PBE0-D3(BJ)/SMD//B3LYP-D4 with no outer waters predicts that the addition of one HO$_{2}$⁻ ligand to [Co(HO$_{2}$)(H$_{2}$O)$_{5}$]⁺ in water to form neutral [Co(HO$_{2}$)$_{2}$(H$_{2}$O)$_{3}$] with loss of 2 H$_{2}$O (ligand, in any protonation state: peroxide) (remark: the same calculation in ωB97M-V/SMD missed its lab check; the method's mean absolute error on like measurements is 8.8 log units) has a log stability constant (log₁₀ K) at 25 °C of 11.5.

r²SCAN-D4/SMD//B3LYP-D4 with 12 explicit outer waters predicts that the aqueous equilibrium [Sn(H2O)5]²⁺ + C3H2O4²⁻ ⇌ [Sn(C3H2O4)(H2O)2] + 3 H2O (ligand, in any protonation state: malonate) (remark: the same calculation in ωB97M-V/SMD missed its lab check; the method's mean absolute error on like measurements is 1.9 log units) has a log stability constant (log₁₀ K) at 25 °C of 4.5.

r²SCAN-D4/SMD//B3LYP-D4 with 12 explicit outer waters predicts that the aqueous-phase conversion of [Al(H$_{2}$O)$_{6}$]³⁺ to [Al(C$_{6}$H$_{5}$O$_{3}$)(H$_{2}$O)$_{4}$]²⁺ by uptake of C$_{6}$H$_{5}$O$_{3}$⁻ and loss of 2 H$_{2}$O (ligand, in any protonation state: maltolate) (remark: the same calculation in ωB97M-V/SMD missed its lab check; the method's mean absolute error on like measurements is 1.9 log units) has a log stability constant (log₁₀ K) at 25 °C of 11.7.

ωB97M-V/C-PCM//B3LYP-D4 with no outer waters gives aqueous complex formation ([Hg(H$_{2}$O)$_{6}$]^2+ + SO$_{4}$^2- = [Hg(SO$_{4}$)(H$_{2}$O)$_{5}$] + H$_{2}$O) (ligand, in any protonation state: sulfate) (remark: the same calculation in ωB97M-V/SMD missed its lab check) a log stability constant (log₁₀ K) at 25 °C of 17.0.

ωB97M-V/SMD//B3LYP-D4 with 12 explicit outer waters gives the aqueous equilibrium [Y(H2O)8]³⁺ + C2H4O7P2⁴⁻ ⇌ [Y(C2H5O7P2)(OH)(H2O)6]⁻ + H2O (ligand, in any protonation state: 1-hydroxyethane-1,1-diphosphonate) (remark: this method missed its lab check; the method's mean absolute error on like measurements is 1.8 log units) a log stability constant (log₁₀ K) at 25 °C of 14.9 and a standard molar Gibbs energy of reaction at 25 °C of -84.9 kJ/mol.

ωB97M-V/SMD//B3LYP-D4 with 12 explicit outer waters gives the aqueous-phase complex formation equilibrium [Fe(H$_{2}$O)$_{6}$]³⁺ + C$_{7}$H$_{5}$N$_{2}$⁻ ⇄ [Fe(C$_{7}$H$_{6}$N$_{2}$)(OH)(H$_{2}$O)$_{4}$]²⁺ + H$_{2}$O (ligand, in any protonation state: benzimidazole) (remark: this method missed its lab check; the method's mean absolute error on like measurements is 1.8 log units) a log stability constant (log₁₀ K) at 25 °C of 14.2 and a standard molar Gibbs energy of reaction at 25 °C of -81.3 kJ/mol.

r²SCAN-D4/SMD//B3LYP-D4 with no outer waters predicts that the reaction [CdF$_{2}$(H$_{2}$O)$_{4}$] + F⁻ ⇌ [CdF$_{3}$(H$_{2}$O)$_{2}$]⁻ + 2 H$_{2}$O in aqueous solution (remark: the same calculation in ωB97M-V/SMD missed its lab check; the method's mean absolute error on like measurements is 8.8 log units) has a log stability constant (log₁₀ K) at 25 °C of 10.2.

PBE0-D3(BJ)/SMD//B3LYP-D4 with 12 explicit outer waters predicts that the aqueous equilibrium [Cr(H2O)6]³⁺ + C6H4O2²⁻ ⇌ [Cr(C6H4O2)(H2O)4]⁺ + 2 H2O (ligand, in any protonation state: catecholate) (remark: the same calculation in ωB97M-V/SMD missed its lab check; the method's mean absolute error on like measurements is 2.2 log units) has a log stability constant (log₁₀ K) at 25 °C of 22.1.